With PET-MAD-S 1.6 (machine-learned potential), we obtain for Y2N [R-3m] (remark: without LO-TO splitting) a maximum zone-center phonon frequency (no LO-TO splitting) of 342 1/cm.